r2SCAN run on Pd5Zn (Cmmm, no. 65) finished: formation energy = -0.24 eV per atom
r2SCAN run on CaAg2Ga6 (Immm, no. 71) finished: formation energy = -0.14 eV per atom
r2SCAN run on Ca3Rh6P5 (Pmmn, no. 59) finished: formation energy = -1.05 eV per atom
r2SCAN run on Y6Rh2Ge (Immm, no. 71) finished: formation energy = -0.65 eV per atom